DFT results

- the gas-phase dissociation TaCl5(CO) → TaCl5 + CO: PBE0-D3(BJ)//ωB97X-D3(BJ) (remark: not checked against measurements) bond dissociation energy at 0 K 0.46 eV